{"formula": "rhombohedral Sn3GeO8", "sg": "R-3", "case": "neutral missing tin atom, periodic cell with 24 atoms", "xc": "r2SCAN", "average nearest-neighbor outward relaxation at the defect site [Å]": 0.116, "maximum host-atom displacement Δr_max [Å]": 0.293}
{"formula": "CSi3", "sg": "Fmm2", "case": "neutral Si vacancy (next to 1 C), 32-atom cell", "xc": "PBE", "remark": "doubtful: the result may have an error that comes from the set-up or the analysis", "average nearest-neighbor outward relaxation at the defect site [Å]": 0.413}
{"formula": "Ti4C3N", "sg": "R-3m", "case": "neutral C-on-N antisite, 32-atom cell", "xc": "PBEsol", "average nearest-neighbor outward relaxation at the defect site [Å]": -0.007, "maximum host-atom displacement Δr_max [Å]": 0.014}
{"formula": "triclinic Sb4As3Br3", "sg": "P-1", "case": "neutral bromine-on-arsenic antisite defect (3-fold site), periodic cell with 40 atoms", "xc": "PBE+D3(BJ)", "average nearest-neighbor outward relaxation at the defect site [Å]": 0.293, "maximum host-atom displacement Δr_max [Å]": 0.357}
{"formula": "orthorhombic IrCuAl2", "sg": "Cmme", "case": "neutral missing aluminum atom (12-fold site), periodic cell with 32 atoms", "xc": "r2SCAN", "average nearest-neighbor outward relaxation at the defect site [Å]": -0.048, "maximum host-atom displacement Δr_max [Å]": 0.263}
{"formula": "cubic Ni2Zn3Si", "sg": "Fd-3m", "case": "neutral missing zinc atom, periodic cell with 24 atoms", "xc": "PBE", "average nearest-neighbor outward relaxation at the defect site [Å]": -0.043, "maximum host-atom displacement Δr_max [Å]": 0.097}
{"formula": "trigonal Mo2S2SeTe", "sg": "P3m1", "case": "neutral missing selenium atom, periodic cell with 24 atoms", "xc": "rev-vdW-DF2", "average nearest-neighbor outward relaxation at the defect site [Å]": -0.028, "maximum host-atom displacement Δr_max [Å]": 0.041}
{"formula": "trigonal InGa2Al3P6", "sg": "P31m", "case": "neutral indium-on-aluminum antisite defect, periodic cell with 36 atoms", "xc": "PBE", "average nearest-neighbor outward relaxation at the defect site [Å]": 0.141, "maximum host-atom displacement Δr_max [Å]": 0.150}
{"formula": "tetragonal Cu2ZnPbS4", "sg": "I-4", "case": "neutral missing zinc atom, periodic cell with 32 atoms", "xc": "PBEsol", "average nearest-neighbor outward relaxation at the defect site [Å]": -0.061, "maximum host-atom displacement Δr_max [Å]": 0.125}
{"formula": "B20 MnSi", "case": "neutral missing silicon atom, periodic cell with 32 atoms", "xc": "PBEsol", "average nearest-neighbor outward relaxation at the defect site [Å]": -0.029, "maximum host-atom displacement Δr_max [Å]": 0.056}
{"formula": "tetragonal Cu2CdGeSe4", "case": "neutral missing germanium atom, periodic cell with 32 atoms", "xc": "r2SCAN", "average nearest-neighbor outward relaxation at the defect site [Å]": -0.137, "maximum host-atom displacement Δr_max [Å]": 0.249}
{"formula": "tetragonal Na4Ag4SeSTe2", "sg": "I4mm", "case": "neutral missing tellurium atom, periodic cell with 24 atoms", "xc": "r2SCAN", "average nearest-neighbor outward relaxation at the defect site [Å]": -0.098, "maximum host-atom displacement Δr_max [Å]": 0.341}
{"formula": "cubic ZrNi4Zn", "sg": "F-43m", "case": "neutral missing nickel atom, periodic cell with 24 atoms", "xc": "PBEsol", "average nearest-neighbor outward relaxation at the defect site [Å]": -0.059, "maximum host-atom displacement Δr_max [Å]": 0.075}
{"formula": "CdHgZnS3", "sg": "P3m1", "case": "neutral Hg-on-Zn antisite, under +2% of biaxial strain in the (0001) plane (on the ordered crystal's own axes), 24-atom cell", "xc": "PBE", "average nearest-neighbor outward relaxation at the defect site [Å]": 0.161, "maximum host-atom displacement Δr_max [Å]": 0.175}
{"formula": "anhydrite-type NaO4Cl", "case": "neutral missing sodium atom, periodic cell with 36 atoms", "xc": "PBEsol", "average nearest-neighbor outward relaxation at the defect site [Å]": 0.032, "maximum host-atom displacement Δr_max [Å]": 0.073}
{"formula": "monoclinic Ge3Si7", "sg": "Cm", "case": "neutral missing silicon atom (site 7 of 7), periodic cell with 30 atoms", "xc": "PBEsol", "average nearest-neighbor outward relaxation at the defect site [Å]": -0.387, "maximum host-atom displacement Δr_max [Å]": 0.519}
{"formula": "calcite-type InBO3", "case": "neutral missing boron atom, periodic cell with 40 atoms", "xc": "r2SCAN", "average nearest-neighbor outward relaxation at the defect site [Å]": -0.050, "maximum host-atom displacement Δr_max [Å]": 0.050}
{"formula": "M'-YTaO4", "sg": "P2/c", "case": "neutral missing yttrium atom, periodic cell with 24 atoms", "xc": "PBE", "average nearest-neighbor outward relaxation at the defect site [Å]": 0.161, "maximum host-atom displacement Δr_max [Å]": 0.295}
{"formula": "cubic ZnZrF6", "case": "neutral missing zirconium atom, periodic cell with 32 atoms", "xc": "PBE", "average nearest-neighbor outward relaxation at the defect site [Å]": 0.208, "maximum host-atom displacement Δr_max [Å]": 0.208}
{"formula": "Pt3TeSe5", "sg": "P3m1", "case": "neutral Se-on-Te antisite, 36-atom cell", "xc": "r2SCAN+D3(BJ)", "average nearest-neighbor outward relaxation at the defect site [Å]": -0.046, "maximum host-atom displacement Δr_max [Å]": 0.124}
{"formula": "orthorhombic Ba2TiSnO6", "sg": "Amm2", "case": "neutral missing tin atom, periodic cell with 40 atoms", "xc": "PBEsol", "average nearest-neighbor outward relaxation at the defect site [Å]": 0.119, "maximum host-atom displacement Δr_max [Å]": 0.217}
{"formula": "trigonal LiAlS2", "sg": "P3m1", "case": "neutral missing aluminum atom, periodic cell with 36 atoms", "xc": "PBEsol", "average nearest-neighbor outward relaxation at the defect site [Å]": 0.118, "maximum host-atom displacement Δr_max [Å]": 1.840}
{"formula": "trigonal WMoAl10", "sg": "P312", "case": "neutral missing aluminum atom (site 5 of 5), periodic cell with 36 atoms", "xc": "PBEsol", "average nearest-neighbor outward relaxation at the defect site [Å]": -0.028, "maximum host-atom displacement Δr_max [Å]": 0.144}
{"formula": "rhombohedral TaNbCN", "sg": "R3m", "case": "neutral missing nitrogen atom, periodic cell with 28 atoms", "xc": "LDA", "average nearest-neighbor outward relaxation at the defect site [Å]": -0.001, "maximum host-atom displacement Δr_max [Å]": 0.059}
{"formula": "tetragonal LaNiSi", "sg": "I41md", "case": "neutral missing silicon atom, periodic cell with 30 atoms", "xc": "LDA", "average nearest-neighbor outward relaxation at the defect site [Å]": 0.243, "maximum host-atom displacement Δr_max [Å]": 0.253}
{"formula": "Ga3AlO6", "sg": "Cm", "case": "neutral Ga vacancy (site 3 of 3), 30-atom cell", "xc": "PBEsol", "average nearest-neighbor outward relaxation at the defect site [Å]": 0.093, "maximum host-atom displacement Δr_max [Å]": 0.204}
{"formula": "BaTa3O6", "sg": "Cm", "case": "neutral O vacancy, 30-atom cell", "xc": "PBEsol", "average nearest-neighbor outward relaxation at the defect site [Å]": 0.007, "maximum host-atom displacement Δr_max [Å]": 0.107}
{"formula": "trigonal In3Ga2AlP6", "sg": "P3m1", "case": "neutral phosphorus-on-indium antisite defect (site 2 of 3), periodic cell with 36 atoms", "xc": "r2SCAN", "average nearest-neighbor outward relaxation at the defect site [Å]": -0.100, "maximum host-atom displacement Δr_max [Å]": 0.203}
{"formula": "tetragonal AlGaN2", "sg": "P-4m2", "case": "neutral missing nitrogen atom (next to 2 Al and 2 Ga), periodic cell with 32 atoms", "xc": "r2SCAN", "average nearest-neighbor outward relaxation at the defect site [Å]": -0.030, "maximum host-atom displacement Δr_max [Å]": 0.070}
{"formula": "monoclinic Ge3Si3N8", "sg": "Cc", "case": "neutral silicon-on-germanium antisite defect (site 1 of 3), periodic cell with 28 atoms", "xc": "PBE", "average nearest-neighbor outward relaxation at the defect site [Å]": -0.085, "maximum host-atom displacement Δr_max [Å]": 0.105}
{"formula": "orthorhombic Ca3GeO", "sg": "Imma", "case": "neutral missing oxygen atom, periodic cell with 30 atoms", "xc": "r2SCAN", "average nearest-neighbor outward relaxation at the defect site [Å]": 0.055, "maximum host-atom displacement Δr_max [Å]": 0.090}
{"formula": "tetragonal Ag2AlGaSe4", "sg": "I-4", "case": "neutral aluminum-on-silver antisite defect (site 2 of 2), periodic cell with 40 atoms", "xc": "PBE", "average nearest-neighbor outward relaxation at the defect site [Å]": -0.120, "maximum host-atom displacement Δr_max [Å]": 0.126}